Calculated properties

With BEEF-vdW, we obtain for a (10-10)-oriented surface of NiTaSi (No. 189) (10.6 Å thin film) a work function of 4.1 eV.

Calculations on a (1 0 0)-oriented surface of Ni3Co4 (No. 71) (3.6 Å thin film) with PBEsol yield a work function of 4.5 eV.

With r2SCAN, we obtain for a (1 1 0)-oriented surface of CdPd (No. 123) (8.5 Å thin film) a work function of 4.2 eV.

With HSE06, we obtain for a (1 0 0)-oriented surface of PdCoP (No. 129) (8.9 Å thin film) a work function of 4.9 eV.

Calculations on a (1 0 0)-oriented surface of Co2CaBP (No. 107) (3.6 Å thin film) with HSE06 yield a work function of 3.3 eV.

With HSE06, we obtain for a (10-10)-oriented surface of Ga2Ni3Mn (No. 164) (10.5 Å thin film) (remark: doubtful) a work function of 4.6 eV.

Calculations on the (110) surface of ZrRhZnIn (F-43m) (4.6 Å film) with HSE06 yield a work function of 4.2 eV.

With r2SCAN, we obtain for a (10-10)-oriented surface of Zn2Ag3La (No. 194) (7.9 Å thin film) (remark: doubtful: the cells may differ in a second way, such as a distortion that only some of them made, so their differences needn't come from the stated change) a work function of 4.2 eV.

Calculations on a (1 1 0)-oriented surface of MoNb2Ti (No. 216) (4.5 Å thin film) with PBEsol yield a work function of 4.5 eV.

Calculations on a (10-10)-oriented surface of Ni3V (No. 194) (8.5 Å thin film) with PBEsol yield a work function of 4.8 eV.

With HSE06, we obtain for a (110)-oriented film of AuY2Mg (ca. 8 Å thick, outermost gold exchanged for mercury) a work function of 3.9 eV.

Calculations on a (11-20)-oriented surface of Pd3Co (No. 166) (6.7 Å thin film) with GAM yield a work function of 4.4 eV.

Calculations on a (11-20)-oriented film of AgBa2Si (~9 Å thick, indexed on the ordered crystal's axes) with PBEsol yield a work function of 2.6 eV.

With LDA, we obtain for an ultrathin sheet of Mn2TiS6 a work function of 5.8 eV.

Calculations on the (100) surface of Fe4Pt2Pd3 (C2/m) (4.0 Å film) with r2SCAN yield a work function of 4.6 eV.

With MS-B86bl, we obtain for an ultrathin sheet of TiWZr2Te8 (No. 12) (1-layer slab) a work function of 4.6 eV.

With r2SCAN+rVV10, we obtain for a (0 0 1)-oriented surface of PdCoY4 (No. 15) (10.2 Å thin film) a work function of 3.0 eV.

Calculations on a (10-10)-oriented surface of GaCu4Pd7 (No. 164) (11.0 Å thin film) with r2SCAN yield a work function of 4.7 eV.

With r2SCAN, we obtain for a (001) film of NiPt (about 8 Å thick) (remark: doubtful) a work function of 5.3 eV.

With vdW-DF3-opt2, we obtain for a sheet of Nb7S12 (C2/m) (2 layers) a work function of 6.2 eV.

Calculations on a (1 0 1)-oriented surface of Ru2SrGe2 (No. 139) (4.0 Å thin film) with WC yield a work function of 4.5 eV.

Calculations on a (1 0 0)-oriented surface of Zn4Rh2Y (No. 136) (7.4 Å thin film) with r2SCAN yield a work function of 4.0 eV.

With r2SCAN, we obtain for a (0001)-oriented surface of Au2Co3Ta2 (No. 166) (6.6 Å thin film) a work function of 4.8 eV.

With BEEF-vdW, we obtain for a (001) film of TiTa2Ge6 (about 14 Å thick ({0001} on the underlying hexagonal axes), with Mo for the outermost Ta) a work function of 4.6 eV.

Calculations on a (0 0 1)-oriented surface of Sc5Sb4Se (No. 71) (10.1 Å thin film) with HSE06 yield a work function of 3.9 eV.

Calculations on the (010) surface of Au3Cu2In (Cmmm) (19.4 Å film) with WC yield a work function of 4.6 eV.

With MGGAC, we obtain for a neutral Sb-on-Te antisite (site 2 of 3) in a sheet of ordered Sb2S0.5Te2.5 (40-atom simulation cell) (remark: doubtful) a work function of 5.1 eV.

With r2SCAN, we obtain for a (0 1 0)-oriented surface of Y2CaTe3 (No. 71) (6.1 Å thin film) a work function of 3.0 eV.

With rMS-RPBEl, we obtain for a (11-20)-oriented surface of PtIrMg4Si2 (No. 187) (8.4 Å thin film) a work function of 4.1 eV.

With r2SCAN, we obtain for a (1 0 1)-oriented surface of Ir5WV4 (No. 123) (10.8 Å thin film) a work function of 4.4 eV.

Calculations on a (1 0 0)-oriented surface of RhTi2Si2 (No. 127) (9.1 Å thin film) with r2SCAN yield a work function of 4.2 eV.

Calculations on a (101)-oriented film of Fe8N (ca. 8 Å thick, outermost iron exchanged for manganese) with PBEsol yield a work function of 4.7 eV.